Simulation summary

compound  space group  case  method  electron affinity [eV]  observed
K2Ti2O5  C2/m  (010) surface, 3.8 Å film  GGA-PBEsol  1.2  -
InSb2S4F  -  sheet  r²SCAN+D3(BJ)-ATM  4.0  -
Ga2AlAsTe3(010) surface  No. 8  6.1 Å film  r²SCAN  4.6  -
CdHgZnTe3  P3m1  (11-20) surface, 9.0 Å film  r²SCAN+D3(BJ)  3.9  -
YSc2In2N5(110) surface  No. 139  4.6 Å film  HSE  3.2  -
Rb2ZrCl4Br2  I4/m  (101) surface, 17.9 Å film  GGA-PBEsol  3.4  -
NaO2Cl(100) surface  No. 15  14.5 Å film  GGA-PBEsol  2.7  -
TiRhAs(110) surface  No. 216  8.2 Å film  SCAN+rVV10  4.1  -
tin monoselenide (SnSe)  -  (110)-oriented film, about 8 Å thick, with S for the outermost Se  AM05  3.7  -
GaAl4AsSb4  R3m  (11-20) surface, 6.4 Å film  r²SCAN  4.8  -
ordered In0.25Al0.75As0.25Sb0.75(010) surface  No. 8  8.7 Å film  GGA-PBEsol  4.2  -
BaMgS2(100) surface  No. 62  3.6 Å film  r²SCAN  1.9  -
Li2TeI6  -  freestanding sheet  PBEsol+D3  4.2  -
ordered Mg0.4Cd0.6S0.6Se0.4(100) surface  No. 44  6.2 Å film  HSE  3.5  -
In4GaNAs4  I-4  (100) surface, 18.2 Å film  GGA-PBEsol  4.4  -
ordered HfS1.5Te0.5  No. 6  freestanding sheet, 1 layer  r²SCAN+D3(BJ)  4.9  -
calcium stannate (CaSnO3)  No. 62  (100) slab, 8.5 Å film  DFT-LDA  5.1  -
ordered In0.5Ga0.5As0.5Sb0.5(010) surface  No. 8  6.5 Å film  sX-LDA  4.7  -
LiBeN(001) surface  No. 14  4.7 Å film  HISS  3.3  -
RbNaZnS2(001) surface  No. 15  10.6 Å film  r²SCAN  1.9  -
SnSSe  -  neutral S-on-Se antisite in a sheet, 24-atom cell  GGA-PBEsol  5.3  -
baddeleyite-type titanium dioxide(010) surface  -  7.3 Å film  HSE  3.3  TiO2 (rutile, P42/mnm): electron affinity = 4 eV
lithium metatitanate (Li2TiO3)  No. 15  (010) slab, 12.8 Å film  GGA-PBEsol  4.5  -
Sr2CaI6  C2/m  sheet, 1 layer  TASK  1.5  -
Ca2MnI6  No. 148  freestanding sheet, 2 layers  DFT-LDA  4.5  -
Ge3O4  -  (010)-oriented film, about 12 Å thick, with S for the outermost O  r²SCAN  4.0  -
Y4ScSb5(100) surface  No. 87  9.6 Å film  r²SCAN  4.1  -
NdY3S6(100) surface  No. 11  10.3 Å film  HSE  4.5  -
lithium zirconate (Li2ZrO3)  No. 65  (010) slab, 19.0 Å film  MVS  2.0  -
Cs5H4Br  C2/m  (010) surface, 9.1 Å film  r²SCAN+D3(BJ)  0.5  -
Pb2SnS3  Immm  (100) surface, 8.3 Å film  DFT-LDA  3.6  -
Pb3S2Se(010) surface  No. 15  19.0 Å film  optB86b-vdW  4.3  -